Calculated properties

Calculations on the aqueous cleavage of the Ge-O bond of GeH2(SiH3)-OH (a cluster model of SiGe) by HF with H3O⁺ (3 further explicit waters, etchant at 1 mol/L, its parts already together, associative path) with ωB97M-V/SMD//B3LYP-D4 (remark: this method missed its lab check; no saddle was found, so a constrained structure stands in for it) yield a relative Gibbs energy of TS1 (Ge-F bond forming and H transfer, 25 °C, separated reactants taken as zero) of 26.0 kJ mol⁻¹ and a Gibbs free energy of TS2 (Ge–O bond cleavage) relative to the separated reactants at 25 °C of 12.9 kJ mol⁻¹.
With harmonic transition-state theory on optB88-vdW//rev-vdW-DF2, we obtain for the loss of one Cl atom from adsorbed Al(CH3)Cl2 to the Co(0001) surface, leaving Al(CH3)Cl* and Cl* (remark: the same calculation in rev-vdW-DF2 missed its lab check on barriers; an earlier saddle may be higher; a reactant or product has no intact minimum; further bonds break past the saddle) a log10 of the backward rate constant in site⁻¹ s⁻¹ at 300 °C and unit coverages of 11.8.
Calculations on rock salt-type GaN:Mg,Si (16.7% Mg, 16.7% Si, relative to all cations) (fully relaxed, single Ga32Mg8Si8N48 SQS) with HSE06 on r2SCAN+rVV10 geometries (remark: this method missed its lab check) yield a calculated bandgap (counting any defect levels) of 2.7 eV.
Calculations on an ordered monolayer of the thiol C4H10S (R-SH → RS* + ½ H2, R = butyl) on clean ruthenium (0001) surface (3.97 molecules per square nanometre, with 1 in the computational cell) with r2SCAN+rVV10 on rev-vdW-DF2 geometries (remark: this kind of calculation missed its lab check; such changes were mostly too negative) yield a Φ_coated − Φ_uncoated of -1.52 eV.
With transition-state theory on r2SCAN+rVV10, we obtain for the reaction Si-O + H2 → Si-H + H-O of one molecule with one Si-O bond in Si2N2O with an amorphous structure (scission of a representative 1.65 Å bond, with 1 O and 3 N around the attacked silicon and 2 Si subtending 115° at the leaving oxygen) (remark: not checked against measurements; a learned potential made the glass; may be several orders of magnitude too high; no tunnelling or back reaction) a log10 of the first-order rate constant in s⁻¹ at 25 °C for a molecule adjacent to the bond of -31.7 and a log10 per-bond rate (s⁻¹, equilibrated with 1 bar of gas, 25 °C) of -47.9.
Calculations on the reaction GaCl3 → GaCl2* + Cl* on bare TiN(100) surface (in-plane cell area 1.16 nm²) with RPBE//r2SCAN+rVV10 (remark: r2SCAN+rVV10 missed its lab check on barriers; a higher saddle may lie on the way; other bonds change too; the saddle may be that of another motion) yield a transition-state energy relative to the separated reactants of -1.40 eV.
Calculations on a Ga atom (bonded to 5 O; 3.99 Å from the defect) at an O vacancy holding one H (charge -1; as H on metal; the missing O was bonded to 3 In and 1 Zn; nearest metals Zn at 1.7 Å, In at 2.0 Å, In at 2.3 Å, In at 2.3 Å and Zn at 3.0 Å) in glassy InGaZnO4 with r²SCAN (remark: not checked against measurements; a learned potential made the glass; it may ionize in a larger cell; metals trap two of the electrons, and in HSE06 such forms are almost never as stable as charge +1; without the cell's charged background, about 0.2 eV higher per unit of positive charge; with the core hole its sign may differ) yield an initial-state Ga 1s binding energy relative to the average for gallium in the defect-free film of -0.02 eV and a defect-induced initial-state shift in the Ga 1s binding energy of the same atom of -0.08 eV.
With HSE06-D3(BJ)//r2SCAN+rVV10, we obtain for the reaction O-H* + PH3 → O-PH2* + H2 on amorphous Al2O3 with 7.2 OH per nm² (1.11 nm² cell) (remark: r2SCAN+rVV10 missed its lab check on barriers; one patch of a glass that a learned potential made; other bonds change too; the slab has a lower form) a transition-state energy relative to the separated reactants of 1.87 eV.
With r²SCAN, we obtain for Al on Hf's site next to Al on Hf's site in monoclinic HfO2 (space group P21/c) (charge -2, atom: Al with 6 O at 1.87 to 2.21 Å, part of the defect) a ground-state Bader charge of Al of 2.52 e.
With r²SCAN, we obtain for orthorhombic Pca2₁ Hf0.5Zr0.5O2 (biaxially strained (-1%) (111) film, one Hf16Zr16O64 special quasi-random supercell, monodomain state, direction 1 the long axis and direction 3 the polar axis, with P measured from fluorite) (remark: not checked against measurements) an e33 piezoelectric coefficient of -1.50 C/m2, an e31 piezoelectric coefficient of -1.58 C/m2, an e32 piezoelectric coefficient of -1.65 C/m2, an e15 piezoelectric coefficient of -0.23 C/m2 and an e24 piezoelectric coefficient of 0.70 C/m2.
With ωB97M-V/SMD//B3LYP-D4, we obtain for the cleavage of the Si-O bond in the hydrogen silsesquioxane model cluster SiH2(OH)-OSiH3 by aqueous H3PO4 (with 3 extra explicit water molecules and 1 M etchant, via an associative route) (remark: this method missed its lab check) a ΔG‡ at 25 °C (maximum rise in G from the reactants or any prior minimum) of 63.6 kJ mol⁻¹, a log10 of the Eyring rate constant per bond (s⁻¹) at 25 °C and 1 M etchant of 1.6 and an Eyring log(k2/M⁻¹ s⁻¹) per bond at 25 °C and infinite dilution of 1.6.
With HSE, we obtain for a Si dangling bond back-bonded to three C atoms near the Al2O3/4H-SiC(0001) interface (0.8 Å into the 4H-SiC from interface 1, the Si face, (0001), of 4H-SiC against Al2O3, total charge 0, reaction: Si• + HF → Si-F + H) (remark: one path at one site in one model; not checked against measurements) an initial-state energy, EIS, with the lone neutral dangling bond and HF in the gas phase as the energy zero of -0.26 eV, an energy of the final state with respect to the neutral dangling bond plus free HF of -0.04 eV and an energy of the separated products relative to the separated reactants of -0.59 eV.
With r2SCAN + defect scattering theory, we obtain for Ru on Sc's site in Al3Sc (space group Pm-3m) (remark: not checked against measurements) a dρ_0/dc (c → 0) of 30.9 μΩ cm per at.%.
With r²SCAN, we obtain for an extra Zn atom in amorphous SiO2 of low density (charge 0, mean over cells) (remark: the glass is a bond-switching model) a Bader charge on the zinc (Zn) atom before migration of 0.07 e, a total spin magnetic moment at the initial NEB endpoint of 0 μ_B, a d_min(Zn–X), X = any atom, migration initial state of 3.62 Å and a strain energy of the amorphous host at the initial state of the hop of 0.00 eV.
With r2SCAN + dilute-defect thermodynamics, we obtain for orthorhombic Al3Ni5 (space group Cmmm) (0.2 at.% off stoichiometry on the Al-rich side, lattice constants a < b) (remark: this method missed its lab check on diffusion in compounds; a lower form of the defect may exist) a Q_eff ∥ c (300 °C, Ni antisite-vacancy pair, formation + migration) of 4.30 eV.
With ωB97M-V//ωB97X-D3(BJ), we obtain for gaseous SnCl2(OMe2) (name: dichloro(dimethyl ether)tin) a Sn 5p AO contribution to the excess-electron MO (fragmented anion) of 88 %, a Cl 3p AO contribution to the excess-electron MO (fragmented anion) of 10 % and an RMS radius of the excess-electron orbital in the fragmented anion of 2.1 Å.